Computed values

Zn$_2$SiS$_4$ in I-42m, No. 121 was studied in DD-r2SCANH with spin-orbit coupling, where its calculated band gap equals 4.78 eV. ZrCoBe in Pnma, No. 62 was studied in r2SCAN, where its bulk modulus K equals 124 GPa.